Computed values

Zr5RuSb3 [P6_3/mcm]
functional: r²SCAN
density ρ: 7.97 g/cm3
energy above the lowest-energy combination of other phases: 81 meV per atom
crystal binding energy relative to isolated atoms: 5.42 eV per atom
total DOS at the Fermi energy: 0.94 per eV per atom

CaZnPbAs2 (0001) surface [R3m]
functional: r2SCAN+rVV10
surface energy γ: 0.28 J/m^2

Ba2O [Ibam], (100) surface
functional: r2SCAN+rVV10
work function φ: 2.52 eV

Sr6Zn3In2Sn2Se16 [I2_13]
functional: r2SCAN+rVV10
total magnetic moment per atom: 0.00 Bohr magnetons per atom

LiBaMgGaSiN4 [I4_1/a]
functional: r2SCAN+rVV10
bulk modulus B0: 125 GPa

LiNiCuZnSb2 [I2_12_12_1]
functional: r2SCAN+rVV10
V/N: 17.7 Å3/atom

LaNi2Zn3 (10-10) surface [P6/mmm]
functional: RPBE
adsorption energy of intact N2 (RPBE): -0.29 eV

Ta2Se5 [P2_1/m]
functional: r2SCAN+rVV10
V/N: 22.1 Å3/atom

VOsIrZn [R-3m]
functional: r²SCAN
formation energy per atom: -0.35 eV per atom

Pd9Se8 [Fm-3m]
functional: r²SCAN
V/N: 21.0 Å3/atom

SrCa3Mn8O16 [Pm]
functional: r2SCAN+U, at 300 K with vibrations
V(300 K) from r2SCAN+U including phonons: 11.20 Å3/atom

TlTa6S4 [Pmc2_1]
functional: r²SCAN
V/N: 21.2 Å3/atom

Sm3Y2Pt2Bi [I-42m], compare: mixture
functional: GGA-PBEsol
remark: 4f levels left out
GGA-PBEsol bandgap Eg: 0.00 eV

CsThSbTe [R3m]
functional: r2SCAN+rVV10
total magnetic moment per atom: 0.00 Bohr magnetons per atom

NiAs-type PtSn
functional: r²SCAN
density ρ: 12.82 g/cm3
crystal binding energy relative to isolated atoms: 5.04 eV per atom
total DOS at the Fermi energy: 0.344 per eV per atom
expt.: density = 13.18 g/cm³ (niggliite, nickeline group)

palladium ditelluride (PdTe2) [P-3m1], scheme: MBD-FI, parts: layers
functional: HSE06+TS (on r2SCAN+rVV10's structures)
exfoliation energy per unit area (HSE06+TS-vdW): 42.1 meV/Å²